| crystal | space group | case | functional | result |
|---|---|---|---|---|
| cubic BAs | F-43m | Ge on As's site | the study of a defect (r2SCAN, against HSE06's band edges) | defect formation enthalpy at mid-gap EF under the growth conditions most favourable to the defect 0.88 eV |
| Al₆Ge₅ | R3̄c | H interstitial defect | the study of a defect (r2SCAN, against HSE06's band edges) | defect formation enthalpy at mid-gap EF under the growth conditions most favourable to the defect 1.38 eV |
| beryllium phosphate (Be₃(PO₄)₂) | C2/c | Au interstitial defect | the study of a defect (r2SCAN, against HSE06's band edges) | defect formation enthalpy at mid-gap EF under the growth conditions most favourable to the defect 5.75 eV; E_f(Au_i) at EF = E_VBM + Eg/2 with μ_Au at its elemental value 5.75 eV |
| ordered Hf₀.₅Ti₀.₅O₂ | I4₁md | H interstitial defect | the study of a defect (r2SCAN, against HSE06's band edges, with one trapped carrier's self-interaction removed) | defect formation enthalpy at mid-gap EF under the growth conditions most favourable to the defect -0.03 eV |
| Li₂Y₁₄IrO₁₄I₇Br₁₂ | P1̄ | substitutional Ca on the Y site | the study of a defect (r2SCAN, against HSE06's band edges, with one trapped carrier's self-interaction removed) | defect formation enthalpy at mid-gap EF under the growth conditions most favourable to the defect -0.40 eV |
| Sr2SnSe3 | C2/c | interstitial H | the study of a defect (r2SCAN, against HSE06's band edges) | defect formation enthalpy at mid-gap EF under the growth conditions most favourable to the defect 1.42 eV |
| Hf₃Ge₂SiO₁₂ | C2/c | Cu interstitial defect | the study of a defect (r2SCAN, against HSE06's band edges) | defect formation enthalpy at mid-gap EF under the growth conditions most favourable to the defect 4.19 eV; E_f(Cu_i) at EF = E_VBM + Eg/2 with μ_Cu at its elemental value 4.19 eV |
| Hg₂Cd₃SeS₄ | I4̄m2 | H interstitial defect | the study of a defect (r2SCAN+rVV10, against HSE06's band edges) | defect formation enthalpy at mid-gap EF under the growth conditions most favourable to the defect 0.70 eV |
| mercuric telluride (HgTe) | P3₂21 | H interstitial defect | the study of a defect (r2SCAN, against HSE06's band edges) | defect formation enthalpy at mid-gap EF under the growth conditions most favourable to the defect 1.48 eV |
| CsAgSiTe₃ | C2/m | Ag vacancy | the study of a defect (r2SCAN+rVV10, against HSE06's band edges, with one trapped carrier's self-interaction removed) | defect formation enthalpy at mid-gap EF under the growth conditions most favourable to the defect 0.53 eV |
| AgInGeS₄ | Pna2₁ | substitutional Ga on the Ge site | the study of a defect (r2SCAN, against HSE06's band edges, with one trapped carrier's self-interaction removed) | defect formation enthalpy at mid-gap EF under the growth conditions most favourable to the defect 0.44 eV |
| ZnBe₃Te₄ | P4̄m2 | H interstitial defect | the study of a defect (r2SCAN, against HSE06's band edges) | defect formation enthalpy at mid-gap EF under the growth conditions most favourable to the defect 1.71 eV |
| TlDyS₂ | R3̄m | H interstitial defect | the study of a defect (r2SCAN+rVV10, against HSE06's band edges) | defect formation enthalpy at mid-gap EF under the growth conditions most favourable to the defect 1.80 eV; defect formation energy of interstitial hydrogen in the +1 charge state for EF at the top of the valence band 1.16 eV |
| double perovskite La₂MgGeO₆ | - | Ru interstitial defect | the study of a defect (r2SCAN, against HSE06's band edges) | defect formation enthalpy at mid-gap EF under the growth conditions most favourable to the defect 6.29 eV; E_f(Ru_i) at EF = E_VBM + Eg/2 with μ_Ru at its elemental value 6.29 eV |
| aluminium arsenate (AlAsO₄) | P2/c | F interstitial defect | the study of a defect (r2SCAN, against HSE06's band edges) | defect formation enthalpy at mid-gap EF under the growth conditions most favourable to the defect 5.69 eV; E_f(F_i) at EF = E_VBM + Eg/2 with μ_F at its elemental value 2.84 eV |
| T2-MgAl₂C₂ | - | substitutional Be on the Al site | the study of a defect (r2SCAN+rVV10, against HSE06's band edges) | defect formation enthalpy at mid-gap EF under the growth conditions most favourable to the defect 0.46 eV |
| Al₃AsSe₃ | Cmc2₁ | substitutional Si on the Al site | the study of a defect (r2SCAN+rVV10, against HSE06's band edges, with one trapped carrier's self-interaction removed) | defect formation enthalpy at mid-gap EF under the growth conditions most favourable to the defect 0.92 eV |
| Zn₃BeTe₄ | Pmn2₁ | H interstitial defect | the study of a defect (r2SCAN+rVV10, against HSE06's band edges) | defect formation enthalpy at mid-gap EF under the growth conditions most favourable to the defect 1.23 eV |
| γ-calcium orthogermanate | - | substitutional N on the O site | the study of a defect (r2SCAN, against HSE06's band edges) | defect formation enthalpy at mid-gap EF under the growth conditions most favourable to the defect 2.83 eV |
| Cd₂ZnSe₃ | Cc | substitutional As on the Se site | the study of a defect (r2SCAN, against HSE06's band edges, with one trapped carrier's self-interaction removed) | defect formation enthalpy at mid-gap EF under the growth conditions most favourable to the defect 0.92 eV |
| HgBe₂Te₃ | I4̄m2 | H interstitial defect | the study of a defect (r2SCAN, against HSE06's band edges) | defect formation enthalpy at mid-gap EF under the growth conditions most favourable to the defect 1.41 eV |
| Se₂S | C2 | H interstitial defect | the study of a defect (r2SCAN+rVV10, against HSE06's band edges) | defect formation enthalpy at mid-gap EF under the growth conditions most favourable to the defect 1.51 eV |
| PdIn₂I₈ | C2/m | H interstitial defect | the study of a defect (r2SCAN+rVV10, against HSE06's band edges, with one trapped carrier's self-interaction removed) | defect formation enthalpy at mid-gap EF under the growth conditions most favourable to the defect 1.29 eV |
| Li₂TaNbO₄ | Pmma | Li vacancy | the study of a defect (r2SCAN+rVV10, against HSE06's band edges) | defect formation enthalpy at mid-gap EF under the growth conditions most favourable to the defect -0.35 eV |
| Ba3PtZrSe2S4 | Cc | Na on Ba's site | the study of a defect (r2SCAN, against HSE06's band edges, with one trapped carrier's self-interaction removed) | defect formation enthalpy at mid-gap EF under the growth conditions most favourable to the defect 0.23 eV |
| CuHg₂Be₂InTe₆ | C2 | H interstitial defect | the study of a defect (r2SCAN+rVV10, against HSE06's band edges) | defect formation enthalpy at mid-gap EF under the growth conditions most favourable to the defect 1.70 eV |
| Hf₃GeO₈ | I4̄2m | O vacancy | the study of a defect (r2SCAN, against HSE06's band edges) | defect formation enthalpy at mid-gap EF under the growth conditions most favourable to the defect 1.48 eV |
| CuInAsO₃I | P1̄ | substitutional N on the O site | the study of a defect (r2SCAN+rVV10, against HSE06's band edges, with one trapped carrier's self-interaction removed) | defect formation enthalpy at mid-gap EF under the growth conditions most favourable to the defect 2.50 eV |
| Mg4Al6O12S | I-43m | S vacancy | the study of a defect (r2SCAN, against HSE06's band edges) | defect formation enthalpy at mid-gap EF under the growth conditions most favourable to the defect 1.48 eV |
| LiBeB₅As | P2₁/c | substitutional Ge on the As site | the study of a defect (r2SCAN+rVV10, against HSE06's band edges) | defect formation enthalpy at mid-gap EF under the growth conditions most favourable to the defect 0.08 eV |
| CdZn₂O₃ | Cc | substitutional Li on the Zn site | the study of a defect (r2SCAN, against HSE06's band edges, with one trapped carrier's self-interaction removed) | defect formation enthalpy at mid-gap EF under the growth conditions most favourable to the defect 1.18 eV |
| Ag₂HgSnS₄ | Pmn2₁ | substitutional Au on the Hg site | the study of a defect (r2SCAN+rVV10, against HSE06's band edges) | defect formation enthalpy at mid-gap EF under the growth conditions most favourable to the defect 0.89 eV |